When Al2InZr (P4/mmm, no. 123) is calculated with r2SCAN meta-GGA, the compression modulus is 100 GPa. When C3Ge2Hf2Nb2 (R-3m, no. 166) is calculated with r2SCAN meta-GGA, the compression modulus is 195 GPa. We ran r2SCAN meta-GGA on Ge2Pd13 (P-1, no. 2) and found that its compression modulus is 167 GPa. When LiSr5GdMg5O12 (P-1) is calculated with r2SCAN meta-GGA, the compression modulus is 113 GPa. We ran r2SCAN meta-GGA on LiLuO2 (I4_1/amd, no. 141) and found that its compression modulus is 112 GPa. We ran r2SCAN+rVV10 on Gd2Os (I4/mmm, no. 139) and found that its compression modulus is 60 GPa. When O6SnSr3 (P2_1/c, no. 14) is calculated with r2SCAN meta-GGA, the compression modulus is 101 GPa. We ran r2SCAN meta-GGA on beta′-MoO3 and found that its compression modulus is 34 GPa. We ran r2SCAN+rVV10 on S4Sc2Sn (C2/m, no. 12) and found that its compression modulus is 54 GPa. When HfMn6Sn6 (P6/mmm, no. 191) is calculated with r2SCAN meta-GGA, the compression modulus is 66 GPa. We ran r2SCAN+rVV10 on Ba3P2S7 (P6_3, no. 173) and found that its compression modulus is 25 GPa. When RaNiC2 (P4/nmm) is calculated with r2SCAN+rVV10, the compression modulus is 61 GPa. We ran r2SCAN meta-GGA on AlTeI (Pnma) and found that its compression modulus is 12 GPa. We ran r2SCAN meta-GGA on AlC3NSi3 (Pmn2_1, no. 31) and found that its compression modulus is 223 GPa. When Ga2N4SnZn (Pmn2_1, no. 31) is calculated with r2SCAN+rVV10, the compression modulus is 177 GPa. We ran r2SCAN+U on Cu31O48Y (R3, no. 146) and found that its compression modulus is 196 GPa.